Simulation summary

At the harmonic transition-state theory on r2SCAN+rVV10//rev-vdW-DF2 level, the bond-breaking step that turns adsorbed Hf(NH₃)Br₄ into adsorbed Hf(NH₂)Br₄ plus hydrogen adatom on Hf/N-terminated HfN(100) (remark: the same calculation in rev-vdW-DF2 missed its lab check on barriers; a much lower path may exist) shows a log10 of the forward rate coefficient in s⁻¹ at 200 °C of -5.0, a log10 of the forward rate coefficient in s⁻¹ at 300 °C of -2.0, a log10 of the forward rate coefficient in s⁻¹ at 400 °C of 0.1 and a log10 of the backward rate constant in site⁻¹ s⁻¹ at 300 °C and unit coverages of -9.6.
At the ωB97X-D3(BJ) level, the gas-phase protolysis SiH2F2 + H2 → SiH3F + HF shows a S(products) − S(reactants) at 298 K and 1 bar of 19.0 J/(mol K) and a ZPE contribution to the enthalpy of reaction of 9.9 kJ/mol.
At the LAK on r2SCAN geometries level, an O atom (bonded to 2 In, 1 Ga and 1 Zn; to 2 In and 1 Ga without the defect; 3.36 Å from the defect) at an O vacancy (charge +2; the missing O was bonded to 3 In; nearest metals In at 2.4 Å, In at 2.5 Å, In at 3.0 Å, Zn at 3.1 Å and In at 3.2 Å) in amorphous 3:1:1 indium-gallium-zinc oxide (remark: such values missed their lab check; a learned potential made the glass) shows a ¹⁷O quadrupole coupling C_Q (eQV_zz/h) of 4.10 MHz.
At the DFT-r2SCAN level, a freestanding 0.69-nm-thick (100)-oriented thin film of Al-Sc compound Al₂Sc (Fd3̄m) (7 atomic planes, Al termination top and bottom, 300 K, I ∥ the more conductive in-plane <110> axis) (remark: not checked against measurements; the relaxation wasn't fully converged; magnetic here, unlike the bulk, perhaps spuriously; functionals differ widely on its moments) shows a ballistic conductance per unit width for a Fermi level shift of -0.2 eV of 3.83 G₀/nm, a ballistic conductance per unit width for a Fermi level shift of -0.1 eV of 4.27 G₀/nm, a ballistic conductance per unit width for a Fermi level shift of +0.1 eV of 2.42 G₀/nm and a ballistic conductance per unit width for a Fermi level shift of +0.2 eV of 2.42 G₀/nm.
At the optB88-vdW//rev-vdW-DF2 level, the reaction Co(CH2CHCH2)(CO)3(g) + 1/6 (CH3)2NNH2(g) → Co(s) + 3/2 CH2CCH2(g) + 3/2 CO2(g) + 1/3 HCN(g) (remark: this method missed its lab check, putting depositions too far uphill) shows a ΔE_elec of reaction of 1.51 eV, a free energy change of the reaction at 200 °C, 1 bar of each gas of -0.05 eV, a free energy change of the reaction at 300 °C, 1 bar of each gas of -0.34 eV and a free energy change of the reaction at 400 °C, 1 bar of each gas of -0.63 eV.
At the HISS level, a silicon vacancy close to the Si(001)/Si₃N₄ interface (distance to interface 1: 3.8 Å, within Si, site coordination: 4 Si, Fermi level: Si VBM, reference phase: Si) (remark: one site in one model; not checked against measurements) shows a formation energy, charge state +1 of 3.12 eV.
At the DFT-r2SCAN level, an O atom (bonded to 1 Ga and 3 Zn; 3.60 Å from the defect) at interstitial H (charge -1; as a hydroxyl; nearest metals Zn at 2.2 Å, Ga at 2.5 Å, Zn at 2.5 Å, Zn at 2.7 Å and Ga at 3.0 Å) in amorphous gallium zinc oxide with an atomic Ga:Zn ratio of 1:1 (remark: not checked against measurements; a learned potential made the glass; metals trap two of the electrons; without the cell's charged background, about 0.2 eV higher per unit of positive charge; with the core hole its sign may differ) shows an initial-state chemical shift of the O 1s binding energy from its mean in the defect-free film of -0.30 eV and a ΔEB(O 1s, initial state) with respect to the same site in the defect-free cell of -0.14 eV.
At the DFT-r2SCAN level, the complex formed by interstitial H and Si on the C site in 4H-CSi (most stable geometry for each charge state) (remark: not checked against measurements) shows a lowest diagonal component of the elastic dipole tensor in its principal axes, for charge state -1 and a Fermi level at the valence band edge (positive if it swells the crystal) of 23.4 eV, a middle of the three eigenvalues of the elastic dipole P, charge state q = -1, Fermi level pinned at the VBM, P > 0 for expansion of 24.0 eV and a largest elastic dipole eigenvalue at charge -1, Fermi energy at the valence-band maximum (positive if the lattice expands) of 31.0 eV.
At the HISS level, interstitial H in amorphous In-Mg oxide (In:Mg = 5:1) (mean over sites, Fermi level at the conduction band minimum, against ½H2) (remark: a learned potential made the glass; not checked against measurements; some of its traps are shallow in r2SCAN, and may ionise in a larger cell) shows a formation energy of the defect in the -1 charge state of 0.76 eV.
At the ωB97M-V//r2SCAN+rVV10 level, Sn(NMe2)4 adsorbed on bare hexagonal La2O3(0001) (coverage 0.83 per nm², intact) (remark: not checked against measurements) shows an energy of adsorption, negative when adsorption is favorable of -2.42 eV.
According to binary-encounter-Bethe (BEB) theory on G0W0 levels//ωB97X-D3(BJ), gaseous Rh(C2H4)2 (name: bis(ethylene)rhodium) (remark: not checked against measurements) has an electron-impact TICS at 50 eV of 19.7 Å², an electron-impact TICS at 70 eV of 20.4 Å², an electron-impact TICS at 100 eV of 19.7 Å², an electron-impact TICS at 200 eV of 15.6 Å², an electron-impact TICS at 500 eV of 9.13 Å² and an electron-impact TICS at 1000 eV of 5.53 Å².
At the DFT-r2SCAN level, rock salt AlN with Zn on 25% of the cation sites and Sn on 25% of the cation sites (stress-free, one quasi-random Al24Zn12Sn12N48 cell) (remark: not checked against measurements) shows a cell parameter a of 4.279 Å.
At the rev-vdW-DF2 on r2SCAN+rVV10 geometries level, one Au adatom on free-standing monolayer 1H-MoS₂ with two S vacancies, one per face at the closest possible separation, under 4% biaxial tensile strain (remark: the same calculation in r2SCAN+rVV10 missed its lab check) shows an E_ads at the most favorable site, referenced to the isolated atom, positive for binding of 3.32 eV, a transition-state energy for penetration relative to the free atom of -2.11 eV, a ΔE_min (ref. adatom on pristine sheet) of -2.38 eV and a transition-state energy for passing through the sheet, relative to an adatom on the pristine sheet of -1.17 eV.
According to DFT-HSE06, phosphorus vacancy near the heterointerface of pseudomorphic In₀.₅Ga₀.₅P grown on GaAs(001) (6.3 Å from interface 1 on the In₀.₅Ga₀.₅P side, at a site with 2 Ga and 2 In nearest neighbours) (remark: one site in one model; one charge is only metastable; this method missed its lab check; includes rebonding) has an optical (vertical) defect level for charge -1 → -2, referenced to the valence band edge of GaAs of 1.67 eV, an E_relax after vertical transition (-1 → -2) of 0.32 eV, an optical (vertical) defect level for charge -2 → -1, referenced to the valence band edge of GaAs of 0.89 eV, an E_relax after vertical transition (-2 → -1) of 0.46 eV and a mass-weighted displacement ΔQ between charge states -1 and -2 of 10.4 amu^½ Å.
According to rev-vdW-DF2, solid C15H30N3S6Sb (SMILES CCN(CC)C(=S)[S][Sb]([S]C(=S)N(CC)CC)[S]C(=S)N(CC)CC) (molecular crystal, space group P21/c, 4 formula units per primitive cell, an ordered model of a disordered crystal) (remark: this method missed its lab check on differences between like compounds; melting and decomposition are ignored; a very soft mode may overstate the entropy and pressure; this functional's sublimation energies depend on the pseudopotentials) has a log10 VP (Pa, 25 °C) of -15.4, a log10 VP (Pa, 275 °C) of 0.7, a log10 VP (Pa, 325 °C) of 2.3, a log10 VP (Pa, 375 °C) of 3.6 and a sublimation point at 1 Torr of 593 K.
At the HSE06-D3(BJ)//r2SCAN+rVV10 with a ωB97M-V cluster correction level, the etch step (*Ge)2(*GeH)Ge(OH) + HCl(g) → (*Ge)2GeCl(OH) + *GeH2 (HCl breaking the Ge-Ge dimer bond) on Ge(100)-(2×1), with one OH and one H on each dimer, and every OH on the same side of the row (at the Ge that starts bonded to O at 1.80, Ge at 2.44, Ge at 2.45 and Ge at 2.51 Å, whose 2.51 Å bond breaks, 1.28 nm² cell) (remark: r2SCAN+rVV10 missed its lab check on barriers; a higher saddle may lie on the way; a lower path may exist) shows a barrier height relative to the separated reactants of 1.19 eV and a reverse barrier of 1.92 eV.